Calculated properties

We ran r²SCAN on an O atom (of a hydroxyl; neighbours Ga at 2.02 Å (which has 5 O), Zn at 2.02 Å (5 O), Ga at 2.08 Å (5 O); H at 0.970 Å; 0.97 Å from the defect) at interstitial H (charge +1; as a hydroxyl; nearest metals Ga at 2.4 Å, Ga at 2.7 Å, Zn at 2.7 Å, Ga at 2.8 Å and Ga at 3.2 Å) in InGaZnO4 in the amorphous phase (remark: not checked against measurements; a learned potential made the glass; includes a lasting rearrangement of the glass; without the cell's charged background, about 0.2 eV higher per unit of positive charge; with the core hole its sign may differ) and found that its O 1s BE shift (initial state only) vs. mean O BE of the defect-free film is 1.11 eV and its O 1s binding energy shift in the initial-state approximation, relative to the same atom without the defect is 1.43 eV.